DFT results

When PuB12 (Fm-3m) (+3% uniaxial strain along [001], other dimensions held) is calculated with HSE06, the theoretical E_gap is 0.00 eV. When ordered ZnSe₀.₂₅Te₀.₅S₀.₂₅ (Cm) is calculated with SG4, the theoretical E_gap is 0.90 eV.